Simulation summary

According to revTPSS, WSSe [R3m] (remark: doubtful: it includes the strain energy of another functional's geometry) has a ΔEf of -0.7 eV atom⁻¹.
According to PBE+SOC, Ag2CuBi [Pmm2] (remark: doubtful: it includes the strain energy of another functional's geometry) has a ΔEf of 0.2 eV atom⁻¹.
According to MACE-MPA-0+D3(BJ) (machine-learned potential), GeTi2O6 [C2] has a ΔEf of -2.7 eV atom⁻¹.
At the r2SCAN level, PtCoSi2 [Pmc21] (remark: doubtful: it includes the strain energy of another functional's geometry) shows a ΔEf of -0.6 eV atom⁻¹.
According to PBE, Ge3S2Se [Immm] (remark: doubtful: it includes the strain energy of another functional's geometry) has a ΔEf of -0.2 eV atom⁻¹.
According to rev-vdW-DF2, BaGeCl4 [P4/nmm] has a ΔEf of -1.8 eV atom⁻¹.
According to PBE, Sn2Ge7Si3 [P3m1] has a ΔEf of 0.1 eV atom⁻¹.
At the PET-OMat-S (machine-learned potential) level, dinickel germanide (Ni2Ge) [Pnma] shows a ΔEf of -0.3 eV atom⁻¹. Experimentally, Ni2Ge (Pnma) has a formation enthalpy of -26.3 kcal/mol (298 K).
According to optB88-vdW, hafnium zirconate (HfZrO4) [Pmmn] (remark: doubtful: it includes the strain energy of another functional's geometry) has a ΔEf of -3.8 eV atom⁻¹.
At the LDA level, YSc6AlN8 [C2/m] (remark: doubtful: it includes the strain energy of another functional's geometry) shows a ΔEf of -2.2 eV atom⁻¹.
According to MACE-MPA-0 (machine-learned potential), LiAgO [P4/mmm] has a ΔEf of -1.0 eV atom⁻¹.
At the LDA level, BiVC2 [P3m1] (remark: doubtful: it includes the strain energy of another functional's geometry) shows a ΔEf of 0.9 eV atom⁻¹.
According to r²SCAN+rVV10, TiHf2S4Se2 [P-3m1] (remark: doubtful: it includes the strain energy of another functional's geometry) has a ΔEf of -1.6 eV atom⁻¹.
At the SCAN level, Ag3SnP7 [P21/m] (remark: doubtful: it includes the strain energy of another functional's geometry) shows a ΔEf of -0.1 eV atom⁻¹.
At the LAK level, Al5BSb6 [P3m1] shows a ΔEf of 0.0 eV atom⁻¹.
According to LDA, Al3NSb2 [Immm] (remark: doubtful: it includes the strain energy of another functional's geometry) has a ΔEf of -0.3 eV atom⁻¹.